DFT results

Formula, Symmetry, System, Method, Remark, Result
Si7 Sn1, "R3m, rhombohedral", -, GFN1-xTB (tight binding), -, V/N 23.0 Å3/atom
CaNbSbO6, Cm, -, DFT-PBEsol, -, polycrystalline shear wave velocity 3.169 km/s; Debye characteristic temperature from elastic data 438.5 K
Hf1 S3 Se3 Sn2, "P3m1, trigonal", -, HSE06+D3(BJ), -, B0 42 GPa
cobalt disilicide (CoSi2), "P4/mmm, tetragonal", -, DFT (r2SCAN), without LO-TO splitting, highest Γ-point phonon frequency 517 cm-1
Li4TiS4, I-42m, -, optB88-vdW, -, minimum optical phonon frequency ω_min at the Γ point (imaginary modes negative) 115.3 cm-1
Co3 Ge1 Ni1 Si3, "R3, rhombohedral", -, DFT (r2SCAN), -, mass density 7.397 g/cc; average nearest-neighbor distance 2.314 Å; a 6.272 Å; cell parameter along the c axis 7.758 Å; Ni-site bond length averaged over the 13 nearest neighbours 2.546 Å
Ga3 Sr1, "R-3m, rhombohedral", -, DFT-PBEsol, -, density of states within about 0.2 eV of the Fermi energy 0.338 states/eV per atom; mean Fermi velocity ⟨vF⟩ 7.725 10⁵ m/s; Hill-averaged shear modulus GH 20.31 GPa; VRH Young's modulus 53.07 GPa; elastic tensor component C11 82.89 GPa; elastic tensor component C12 37.58 GPa
Be1 S4 Te1 Zn4, "R3m, rhombohedral", uniaxial strain ε = -3.6% along [11-20], DFT (r2SCAN), -, ΔE vs. the undeformed cell 8.062 meV/atom; uniaxial stress (tension positive) -3.626 GPa
Ga2 Zr1, "Cmcm, orthorhombic", -, MACE-MPA-0 (machine-learned potential), -, ΔEf -0.52 eV atom⁻¹
Sr3N2, R-3c, -, DFT (LDA), -, calculated VBM–CBM gap 0.19 eV
Al1 Cu1 Mg1, "Imma, orthorhombic", -, hybrid DFT (HSE06), -, B0 82 GPa
Hf1 Si1 Zn2, "P4/mmm, tetragonal", -, vdW-DF2, -, density of states within about 0.2 eV of the Fermi energy 0.431 states/eV per atom; mean Fermi velocity ⟨vF⟩ 6.385 10⁵ m/s; free-carrier plasma energy averaged over all directions 6.226 eV; ωp (basal plane) 6.361 eV; intraband plasma frequency ωp (E ∥ c) 5.949 eV; direction-averaged ρλ 10.09 10⁻¹⁶ Ω m²